OS3Si2 in C2; PET-OMAD-S (machine-learned potential); arithmetic mean of the Voigt and Reuss shear moduli: 22.37 GPa; VRH Young's modulus: 53.01 GPa; largest normal-mode wavenumber at the simulation cell's Brillouin-zone center: 941.5 cm⁻¹; energy relative to the composition-weighted average of SiS2 and SiO2 in their I-42d forms: 60.18 meV atom⁻¹; VRH Poisson's ratio: 0.185; polycrystalline longitudinal sound velocity: 5.027 km/s
Be2CdSTe2 in C222; PET-OMAD-S (machine-learned potential); arithmetic mean of the Voigt and Reuss shear moduli: 29.22 GPa; VRH Young's modulus: 75.93 GPa; VRH Poisson's ratio: 0.299; polycrystalline longitudinal sound velocity: 4.269 km/s; polycrystalline transverse sound velocity: 2.284 km/s; Debye temperature (elastic): 276.9 K
Cd5HgSTe5 in P3m1; DFT (PBEsol); arithmetic mean of the Voigt and Reuss shear moduli: 13.41 GPa; VRH Young's modulus: 36.44 GPa; elastic tensor component C11: 61.29 GPa; elastic tensor component C12: 35.99 GPa; elastic tensor component C13: 30.00 GPa; elastic tensor component C33: 71.72 GPa
Ga2GeTe in I-42d; DFT-LDA; arithmetic mean of the Voigt and Reuss shear moduli: 33.11 GPa; VRH Young's modulus: 82.92 GPa; elastic tensor component C11: 86.11 GPa; elastic tensor component C12: 41.16 GPa; elastic tensor component C13: 39.79 GPa
CaCuGa2Ni in I-4m2; SevenNet-l3i5 (machine-learned potential); arithmetic mean of the Voigt and Reuss shear moduli: 17.69 GPa; VRH Young's modulus: 49.07 GPa; elastic tensor component C11: 95.55 GPa; elastic tensor component C12: 49.69 GPa; elastic tensor component C13: 66.35 GPa; elastic tensor component C33: 99.51 GPa
Li2MgGeS2Se2 in C2; PET-OMAD-S (machine-learned potential); arithmetic mean of the Voigt and Reuss shear moduli: 15.55 GPa; VRH Young's modulus: 41.22 GPa; VRH Poisson's ratio: 0.326; polycrystalline longitudinal sound velocity: 4.364 km/s; polycrystalline transverse sound velocity: 2.220 km/s; Debye temperature (elastic): 264.7 K
AlCu2Sr in P63/mmc; PET-OMat-S (machine-learned potential); arithmetic mean of the Voigt and Reuss shear moduli: 23.64 GPa; VRH Young's modulus: 61.67 GPa; elastic tensor component C11: 122.9 GPa; elastic tensor component C12: 45.37 GPa; elastic tensor component C13: 18.20 GPa; elastic tensor component C33: 81.38 GPa
AgCd2GaTe4 in Pmn21; MACE-MPA-0 (machine-learned potential); arithmetic mean of the Voigt and Reuss shear moduli: 13.11 GPa; VRH Young's modulus: 34.88 GPa; VRH Poisson's ratio: 0.331; polycrystalline longitudinal sound velocity: 3.065 km/s; polycrystalline transverse sound velocity: 1.541 km/s; Debye temperature (elastic): 158.3 K
InMg4Zn2 in R-3m; PET-MAD-S 1.6 (machine-learned potential); arithmetic mean of the Voigt and Reuss shear moduli: 9.79 GPa; VRH Young's modulus: 27.34 GPa; elastic tensor component C11: 72.48 GPa; elastic tensor component C12: 43.95 GPa; elastic tensor component C13: 24.11 GPa; elastic tensor component C33: 71.68 GPa
CdIn2SiO6 in R-3; SevenNet-l3i5 (machine-learned potential); arithmetic mean of the Voigt and Reuss shear moduli: 65.05 GPa; VRH Young's modulus: 169.4 GPa; elastic tensor component C11: 284.1 GPa; elastic tensor component C12: 134.6 GPa; elastic tensor component C13: 63.58 GPa; elastic tensor component C33: 223.4 GPa
Cd4Mg2SSe3Te2 in C2; DFT (PBEsol); arithmetic mean of the Voigt and Reuss shear moduli: 14.44 GPa; VRH Young's modulus: 39.32 GPa; VRH Poisson's ratio: 0.361; polycrystalline longitudinal sound velocity: 3.684 km/s; polycrystalline transverse sound velocity: 1.717 km/s
As5SbSr2 in Cm; SevenNet-l3i5 (machine-learned potential); arithmetic mean of the Voigt and Reuss shear moduli: 9.50 GPa; VRH Young's modulus: 25.88 GPa; largest normal-mode wavenumber at the simulation cell's Brillouin-zone center: 213.9 cm⁻¹; energy relative to the composition-weighted average of SrSb3 and SrAs3 in their C2/m forms: 9.797 meV atom⁻¹; VRH Poisson's ratio: 0.362; polycrystalline longitudinal sound velocity: 2.954 km/s
AlKSi in P-6m2; DFT (PBEsol); arithmetic mean of the Voigt and Reuss shear moduli: 23.43 GPa; VRH Young's modulus: 57.29 GPa; elastic tensor component C11: 113.3 GPa; elastic tensor component C12: 35.78 GPa; elastic tensor component C13: 3.98 GPa
In5As2Sb3 in R3m; MACE-MPA-0 (machine-learned potential); arithmetic mean of the Voigt and Reuss shear moduli: 17.77 GPa; VRH Young's modulus: 46.97 GPa; elastic tensor component C11: 74.81 GPa; elastic tensor component C12: 33.02 GPa; elastic tensor component C13: 26.36 GPa; elastic tensor component C33: 74.49 GPa
Cu2Ga2Se3Te in C2; DFT (PBEsol); arithmetic mean of the Voigt and Reuss shear moduli: 29.30 GPa; VRH Young's modulus: 76.60 GPa; largest normal-mode wavenumber at the simulation cell's Brillouin-zone center: 237.7 cm⁻¹; energy relative to the composition-weighted average of CuGaSe2 and CuGaTe2 in their I-42d forms: 11.95 meV atom⁻¹; VRH Poisson's ratio: 0.307; polycrystalline longitudinal sound velocity: 4.281 km/s
BaMnSb in P4/nmm; SevenNet-0 (machine-learned potential) (remark: not the ground state); arithmetic mean of the Voigt and Reuss shear moduli: 14.94 GPa; VRH Young's modulus: 39.11 GPa; elastic tensor component C11: 64.07 GPa; elastic tensor component C12: 22.27 GPa; elastic tensor component C13: 24.56 GPa; elastic tensor component C33: 41.68 GPa